Calculated properties

## BaLa4In5 (space group P4/mmm)
DFT (r2SCAN) results
intraband plasma frequency: 3.17 eV
v$_F$,rms: 4.75 ×10⁵ m/s
figure of merit ρ$_{0λ}$: 29.7 ×10⁻¹⁶ Ω m²
lowest plasma frequency ω$_p$: 2.57 eV
plasma frequency along the direction where it is highest: 3.43 eV
product of resistivity and electron mean free path along the most favourable axis: 23.5 ×10⁻¹⁶ Ω m²

## monoclinic NbTi$_2$Se$_6$ (space group C2/m)
r²SCAN+rVV10 results
Ti 3d projected DOS at the Fermi level (states/eV per Ti atom): 0.68
Nb 4d projected DOS at the Fermi level (states/eV per Nb atom): 1.05
Se 4p projected DOS at the Fermi level (states/eV per Se atom): 0.16

## tetragonal Sc$_4$MgS$_5$ (space group I4/m)
DFT (r2SCAN) results
reflectivity at 450 nm: 3 %
reflectivity at 550 nm: 54 %
reflectivity at 633 nm: 71 %
reflectivity at 650 nm: 73 %

## cubic GaCu$_6$Sc$_{12}$ (space group Im$\bar{3}$)
DFT (r2SCAN) results
reflectivity at 450 nm: 51 %
reflectivity at 550 nm: 58 %
reflectivity at 633 nm: 60 %
reflectivity at 650 nm: 61 %

## tetragonal Ag$_2$BaKTe$_4$ (space group I4mm)
r²SCAN+rVV10 results
Ag 4d projected DOS at the Fermi level (states/eV per Ag atom): 0.10
Ba 5d projected DOS at the Fermi level (states/eV per Ba atom): 0.045
Te 5s projected DOS at the Fermi level (states/eV per Te atom): 0.010
Te 5p projected DOS at the Fermi level (states/eV per Te atom): 0.39

## monoclinic Ac$_2$ErTbO$_6$ (space group P2$_1$/c)
r²SCAN shifted to the HSE06 gap results
RI (λ = 589 nm, ⊥ ab plane): 2.00
refractive index along the b axis at 589 nm: 2.02
refractive index n$_a$ at 589 nm: 2.04

## tetragonal BeMgH$_4$ (space group I4$_1$/amd)
DFT (r2SCAN) results
1s orbital population per H atom (occupied states): 1.3
band center ε_1s − E$_{VBM}$ of occupied H states: -2.57 eV

## monoclinic BiYSe$_3$ (space group P2$_1$/m)
r²SCAN with spin–orbit coupling results
r²SCAN energy gap with spin-orbit interaction: 0.85 eV